r2SCAN+U predicts that BaYFe₂O₅ (Pmma) has a c-axis electron effective mass of 0.69 m_e, an electron effective mass along [100] of 1.4 m_e and an electron effective mass m_e* along the b direction of 2.8 m_e.
r2SCAN+rVV10 predicts that K₂TlPaTe₄ (P2/m) has an E_f of -1.02 eV atom⁻¹.